Ca2PbS3 in P-3m1 was studied in HSE06 hybrid DFT, where its calculated smallest valence-to-conduction band separation at the same k-point equals 2.81 eV. LiNi2NbO6 in R3 was studied in r2SCAN meta-GGA, where its calculated smallest valence-to-conduction band separation at the same k-point equals 0.80 eV. Within HSE06 hybrid DFT, orthorhombic Cs₂Hg₃S₄ in Ibam, orthorhombic is found to have a calculated smallest valence-to-conduction band separation at the same k-point of 2.90 eV. Experimentally, Cs2Hg3S4 (Ibam) has a band gap of 2.81 eV (direct). cubic Ac₂GeMgO₆ in Fm-3m, cubic was studied in HSE06 hybrid DFT, where its calculated smallest valence-to-conduction band separation at the same k-point equals 5.50 eV.